Simulation summary

According to HSE06 on r2SCAN geometries, a Ga atom (bonded to 4 O; 3.79 Å from the defect) at interstitial H (charge +1; as a hydroxyl; nearest metals Zn at 2.5 Å, Ga at 2.5 Å, Ga at 2.5 Å, Ga at 2.6 Å and Zn at 2.8 Å) in amorphous Ga-Zn oxide (Ga:Zn = 1:1) (remark: such values missed their lab check; a learned potential made the glass; includes a lasting rearrangement of the glass; the sign means little, as η is near 1) has a gallium-71 quadrupolar coupling C_Q of 10.3 MHz. According to r2SCAN+rVV10, CoCp(CO)2 adsorbed on fluorinated anatase TiO2(101), with 5.2 terminal F and 5.2 bridging F per nm² (molecularly adsorbed at 0.86 per nm²) (remark: not checked against measurements; the gap nearly closes, so it's sensitive to the cell and method) has an E_ads (negative for stable adsorption) of -0.94 eV. According to r2SCAN+rVV10, a surface Hf atom (bonded to 6 O, and to N of the adsorbate; 0.9 Å below the adsorbate-free surface's top heavy atom) beside the adsorbed product of the step SiH2(NEt2)2 → SiH2(NEt2)* + NEt2* on clean m-HfO2(-111) (areal coverage of 0.76 per square nanometer) (remark: the product may have lower forms) has a d_min(Hf–O) of 2.04 Å, a d_max(Hf–O) of 2.26 Å and a substrate–adsorbate bond distance d(Hf–N) of 2.52 Å. At the binary-encounter-Bethe (BEB) theory on G0W0 levels//ωB97X-D3(BJ) level, gaseous GaOCl (name: chlorooxogallium) (remark: not checked against measurements) shows a σ_ion (total, electron impact, 100 eV) of 7.77 Å², a σ_ion (total, electron impact, 200 eV) of 6.50 Å², a σ_ion (total, electron impact, 500 eV) of 4.11 Å² and a σ_ion (total, electron impact, 1000 eV) of 2.61 Å². According to r2SCAN, interstitial Be at the threading edge (a-type) dislocation in GaN (P63mc) (Burgers vector 1/3⟨11-20⟩, line along [0001], glide plane (1-100), core structure: 8 ring, one defect per 10.4 Å of line) (remark: not checked against measurements) has a Fermi level above the bulk VBM at which the defect at the core changes between charge states +2 and +1 of 0.62 eV, a Fermi level above the bulk VBM at which the defect at the core changes between charge states +1 and 0 of 0.62 eV, a Fermi level above the bulk VBM at which the defect at the core changes between charge states 0 and -1 of 1.53 eV and a Fermi level above the bulk VBM at which the defect at the core changes between charge states -1 and -2 of 1.77 eV. According to rev-vdW-DF2, the band of the C-C stretch of CH3 bonded to C (mixed with the rock of CH3 bonded to C; the higher in wavenumber of 2 such; one mode per cell) at the reacting site after the step AlMe2(OiPr) → AlMe(OiPr)* + Me* on bare Ru(0001) (1.0 nm² cell) (remark: the product may have lower forms) has a bond length averaged over the stretching bonds of 1.521 Å. At the harmonic transition-state theory on optB88-vdW//rev-vdW-DF2 level, N2O* → NO* + N* on Mo(110) precovered with 1.7 C6H6/nm² (in-plane cell area 1.75 nm²) (remark: the same calculation in rev-vdW-DF2 missed its lab check on clean surfaces' barriers; the barrier may be too high, as the path starts above the reactants' lowest state; the layer rearranges into a higher form than its reference, and a lower one may exist; a lower path, on which other bonds change too, may exist) shows a base-10 logarithm of the per-site reverse rate constant in s⁻¹ at 300 °C and unit coverages of -13.0 and a log₁₀ of the reaction probability per gas-surface collision at 300 °C, without blocking by the layer of 0.0. According to LAK on r2SCAN geometries, Cl_O-doped TiO2 anatase (I41/amd) at 1.56% O-site occupancy (9.1×10^20 cm^-3) (neutral dopant superlattice, lattice fixed at the undoped r2SCAN value, Cs site, without SOC) (remark: not checked against measurements; another form is close in energy, and other methods may prefer it) has a valence band edge shift due to doping (lowest split component) of -0.098 eV, a spectral weight w of the lowest-lying state split from the VB edge of 22 %, an Ev(doped) − Ev(undoped) for the second-lowest sublevel of the split edge of -0.026 eV and a weight of the second-lowest split VBM level in the spectral function of 65 %. According to PBEsol ΔSCF on r2SCAN geometries, the fluorine–germanium complex (F_O–Ge_La) in A-lanthanum(III) oxide (charge +2, on the O site with 6 La at 2.73 Å, atom: F with 5 La at 2.54 to 2.88 Å and 6 O at 2.94 to 3.22 Å, part of the defect) (remark: such values missed their lab check, which had only other elements) has a F 1s XPS chemical shift vs. F on the O site (q = +1) of -0.25 eV. According to DD-PBE0 on HSE06 geometries, the lanthanum–tantalum complex (La_Zr–Ta_Zr) in baddeleyite (zirconium oxide) (charge +1, spin 1/2, about C1 symmetry, nucleus: O with 1 Ta at 2.02 Å, 1 Zr at 2.08 Å, 1 O at 2.09 Å and 1 La at 2.40 Å, 2.09 Å from the atom with the most spin) (remark: a lower, rearranged state exists) has a ¹⁷O isotropic hyperfine coupling constant of -54.2 MHz, a ¹⁷O dipolar hyperfine coupling T (A∥ = a_iso + 2T) of -65.2 MHz, a nuclear quadrupole coupling constant of ¹⁷O of -5.98 MHz and a Voronoi spin population of the atom of 0.390 electrons. At the r2SCAN+rVV10 level, CoCp2 adsorbed on bare MgO(100) (molecularly adsorbed at 0.71 per nm²) shows a surface deformation energy of 0.03 eV, a ΔE_def of the adsorbate of 0.00 eV, an adsorbate-slab interaction energy, excluding deformation energies of -0.60 eV and an adsorption energy contribution from nonlocal vdW correlation of -0.34 eV. According to r2SCAN+rVV10//rev-vdW-DF2, Ir(CH2CHCH2)(CO)3* → Ir(CH2CCH2)(CO)3* + H* on Ir(211) precovered with 2.2 CH2CHCH2/nm² (in-plane cell area 1.82 nm²) (remark: the same calculation in rev-vdW-DF2 missed its lab check on clean surfaces' barriers; it may split as it lands) has an Ea from the adsorbed reactant of 0.19 eV. According to HSE06 on r2SCAN geometries, an O atom (bonded to 1 In and 2 Ga; 1.99 Å from the defect) at interstitial H (charge -1; as a hydroxyl; nearest metals Ga at 2.5 Å, Ga at 2.6 Å, In at 2.7 Å, In at 3.2 Å and Ga at 3.2 Å) in amorphous In-Ga-O with In:Ga = 1:2 (remark: such values missed their lab check; a learned potential made the glass; metals trap two of the electrons, and in HSE06 such forms are almost never as stable as charge +1) has a ¹⁷O quadrupole coupling C_Q (eQV_zz/h) of -5.12 MHz. At the HSE06 level, the boron–hafnium complex (B_Si–Hf_Si) in α-quartz silicon(IV) oxide (charge 0, spin 1/2, about C1 symmetry, nucleus: Si with 4 O at 1.60 to 1.65 Å, 3.02 Å from the atom with the most spin) shows a Voronoi spin population of the atom of -0.001 electrons, a net s-electron spin within the atom's projector augmented-wave sphere of -0.002 electrons, a p-orbital spin population in the atom's PAW sphere of -0.003 electrons and a Nd↑ − Nd↓ in the atom's PAW sphere of 0.002 electrons. At the r2SCAN level, one impact of a neutral 15 eV Ar atom on initially clean buckled-dimer Si(100)-p(2×2) with 13.5 F atoms added per nm² (θ = 0°, aim point 0.1 Å from the topmost Si atom, impact parameters 1.30 Å to F at 0.8 Å above the top and 1.50 Å to F at 0.6 Å above the top, T = 0 K, at peak force on the projectile) (remark: not checked against measurements; one trajectory, not a mean) shows an E_pot relative to the resting slab plus the isolated projectile of 7.78 eV. At the RPBE level, a Nb adatom on Zr(0001) (remark: the same calculation in r2SCAN+rVV10 missed its lab check on barriers; the slab's magnetism may be an artefact) shows a lowest-barrier direction's hop activation energy of 0.113 eV.